Computed values

* Bi2Ag9Y in No. 2, neutral Bi vacancy, 36-atom cell, μi = μi(pure element): HSE06 (remark: doubtful: it includes the strain energy of another functional's geometry) formation energy 0.91 eV
* Zr2HfAl4C6 in No. 160, neutral C vacancy (site 1 of 6), 52-atom cell, μi = μi(pure element): MACE-MPA-0 (machine-learned potential) formation energy 0.84 eV
* HfZrGe2As2 in P4mm, neutral As vacancy (5-fold site), 24-atom cell, from the pure elements: r²SCAN formation energy 2.36 eV
* CdZnTe2 in P-4m2, neutral O interstitial, 32-atom cell, from the pure elements: r2SCAN+D3(BJ) formation energy -0.43 eV
* HgLi2Br4 in No. 111, neutral Br vacancy, 28-atom cell, μi = μi(pure element): GGA-PBEsol formation energy 2.49 eV
* CaNi5Al7 in Imm2, neutral Al-on-Ni antisite (next to 6 Al and 4 Ni), 26-atom cell, from the pure elements: r²SCAN formation energy -0.28 eV
* TiZr3SeTe7 in No. 156, neutral Zr vacancy (site 3 of 3), 36-atom cell, μi = μi(pure element): GAM (remark: doubtful: it includes the strain energy of another functional's geometry) formation energy 3.07 eV
* Zn7S5Te2 in No. 8, neutral Zn-on-Te antisite (site 1 of 2), 28-atom cell, μi = μi(pure element): r2SCAN-L (remark: doubtful: it includes the strain energy of another functional's geometry) formation energy 3.28 eV
* ZnAu3Y4 in No. 25, neutral Y-on-Au antisite (site 2 of 3), 32-atom cell, μi = μi(pure element): SG4 (remark: doubtful: it includes the strain energy of another functional's geometry) formation energy 2.58 eV
* CaYSc2Se4 in P2/m, neutral Y interstitial, 32-atom cell, from the pure elements: PET-MAD-S 1.6 (machine-learned potential) (remark: doubtful: the cell, or its vacuum, may be too small for this result) formation energy 4.30 eV
* PtTi6Te2 in No. 189, neutral Te vacancy, 27-atom cell, μi = μi(pure element): r²SCAN formation energy 4.18 eV
* CrVTi4N6 in No. 12, neutral Cr-on-Ti antisite (site 2 of 2), 24-atom cell, μi = μi(pure element): HSE06 (remark: doubtful: it includes the strain energy of another functional's geometry) formation energy 2.28 eV